DFT results

[LAK] ordered Zr3.5Ti0.5CN (Imm2, No. 44) (remark: doubtful: it includes the strain energy of another functional's geometry): energy of mixing ΔE_mix (reference states: Zr4CN and Ti4CN, both in space group Cmmm) = 29.49 meV atom⁻¹
[DFT (LDA)] ZrTi7C2N2 (Imm2) (remark: doubtful: it includes the strain energy of another functional's geometry): energy of mixing ΔE_mix (reference states: Zr4CN and Ti4CN, both in space group Cmmm) = 24.39 meV atom⁻¹